Calculated properties

DFT (r2SCAN) run on W2NaKO6 (P4/mmm, tetragonal), (2 0 1)-oriented surface finished: specific surface energy = 1.1 J/m2
r2SCAN+rVV10 run on SnZnCdSb2Se (P3m1, trigonal), (01-13)-oriented surface finished: specific surface energy = 0.5 J/m2
DFT (r2SCAN) run on NaCdP (P63/mmc), (0001) surface finished: specific surface energy = 0.4 J/m2
DFT (r2SCAN) run on Li2Mn2GaTe5 (P1), (10-2) surface finished: specific surface energy = 0.4 J/m2
DFT-PBEsol run on Au2Bi2YEuCeCaO12 (P1, triclinic), (1 0 0)-oriented surface finished: specific surface energy = 0.8 J/m2
r2SCAN+rVV10 run on Zn3Te2Se (Cc, monoclinic), (3 3 -1)-oriented surface finished: specific surface energy = 0.5 J/m2
DFT (r2SCAN) run on Al4Co8Fe3Zr (Pm-3m, cubic), (1 0 0)-oriented surface finished: specific surface energy = 2.6 J/m2
DFT (r2SCAN) run on Nb2RuBa2KO9 (P-3m1, trigonal), (01-12)-oriented surface finished: specific surface energy = 1.1 J/m2
DFT (r2SCAN) run on MgZnGa2AlAs3S2 (R3m), (11-23) surface (remark: may be polar) finished: specific surface energy = 0.8 J/m2
DFT (r2SCAN) run on Be2GeO4 (I-42d, tetragonal), (1 1 0)-oriented surface finished: specific surface energy = 1.1 J/m2
DFT (r2SCAN) run on LiZn2FeS4 (Pmc21), (100) surface finished: specific surface energy = 0.6 J/m2
DFT (r2SCAN) run on Re3La2O9 (Imma, orthorhombic), (4 1 1)-oriented surface finished: specific surface energy = 1.3 J/m2
DFT (r2SCAN) run on Cr4BaO6 (P4/mmm, tetragonal), (2 0 1)-oriented surface finished: specific surface energy = 1.1 J/m2
DFT (r2SCAN) run on FeVP (Pnma, orthorhombic), (1 1 2)-oriented surface finished: specific surface energy = 2.1 J/m2
DFT (r2SCAN) run on Mn2Ti3Si3 (P63/mcm, hexagonal), (21-30)-oriented surface finished: specific surface energy = 2.3 J/m2
DFT (r2SCAN) run on Mn4WNb (P63mc, hexagonal), (21-30)-oriented surface finished: specific surface energy = 2.4 J/m2